First-principles data

compound, system, method, remark, result
α-cristobalite SiO₂(101) surface with 4.9 single silanol groups per nm², "C atom (in C3H9O3Si; bonded to 2 H, O and Si) of the adsorbed product of the step O-SiMe3* + O3 → O-SiMe2(CH2-OOOH)* (earlier: SiMe3(NMe2) binds at O-H and loses NMe2 as HNMe2), 0.61 nm⁻² coverage", PBEsol ΔSCF on r2SCAN+rVV10 geometries, not checked against measurements; the product may have lower forms, ΔBE(C 1s) vs. C bonded to 3 H and 1 Si in Me3SiNMe2(g) 1.59 eV
Ru(0001) surface with a 1/4 ML p(2×2) oxygen adlayer in hcp hollow sites, "C atom (bonded to H, 2 C and Hf; one of 5 alike) of intact adsorbed HfCp(NMe2)3, 0.99 nm⁻² coverage", PBEsol ΔSCF on r2SCAN+rVV10 geometries, not checked against measurements, "core-level C 1s binding-energy shift (relative to C bonded to H, 2 C and Hf in gaseous HfCp(NMe2)3, after adding the adsorbate-free surface's work function) -0.10 eV"
adsorbate-free Mo (110) facet, "C atom (in C8H10O2Ru; bonded to 2 H, C and Ru; one of 2 alike) of reacted tricarbonyl(2,3-dimethylbutadiene)ruthenium (split into C8H10O2Ru (on Mo) and CO (on Mo)), 0.89 nm⁻² coverage", r2SCAN ΔSCF on r2SCAN+rVV10 geometries, not checked against measurements; other products may be lower, "core-level C 1s binding-energy shift (relative to C bonded to 2 H, C and Ru in gaseous Ru(dmbd)(CO)3, after adding the adsorbate-free surface's work function) -1.51 eV; initial-state part of the C 1s shift (relative to C bonded to 2 H, C and Ru in gaseous Ru(dmbd)(CO)3, after adding the adsorbate-free surface's work function) 0.67 eV; final-state (screening) part of the C 1s shift (relative to C bonded to 2 H, C and Ru in gaseous Ru(dmbd)(CO)3, after adding the adsorbate-free surface's work function) -2.18 eV"
clean (1̄11)-oriented monoclinic HfO₂ surface, "C atom (in C2H5S; bonded to 3 H and C) of reacted EtSH (split into C2H5S (on Hf) and H (on O)), 0.76 nm⁻² coverage", HSE06 ΔSCF on r2SCAN+rVV10 geometries, not checked against measurements; other products may be lower, C 1s BE shift referenced to C with 3 H and one C as bonded neighbours in ethanethiol vapour -1.03 eV
a-Al₂O₃ (7.2 F/nm²), "C atom (bonded to 3 H and Si; one of 3 alike) of intact adsorbed SiMe3(NMe2), 0.90 nm⁻² coverage", HSE06 ΔSCF on r2SCAN+rVV10 geometries, "not checked against measurements; one small patch, and a learned potential made the glass; the surface is metastable, as it has a lower form; a bond of the surface opens", ΔBE(C 1s) vs. C bonded to 3 H and 1 Si in Me3SiNMe2(g) 1.00 eV